| formula | space group | system | functional | result |
|---|---|---|---|---|
| CaRuCoSi$_2$ | I$\bar{4}$m2 | - | HSE06 | density of states within about 0.2 eV of the Fermi level 0.367 states/eV per atom |
| Ag$_2$CdSiSe$_2$Te$_2$ | Fmm2 | - | rVV10 | density of states within about 0.2 eV of the Fermi level 0.049 states/eV per atom |
| Zr2TiAu | P4/mmm | +0.8% biaxial strain in the (100) plane | PBEsol | density of states within about 0.2 eV of the Fermi level 0.879 states/eV per atom; energy relative to the unstrained cell 1.363 meV/atom; mean in-plane stress, positive in tension 1.442 GPa |
| Cu3AuInSn | P3m1 | - | N12 | density of states within about 0.2 eV of the Fermi level 0.323 states/eV per atom |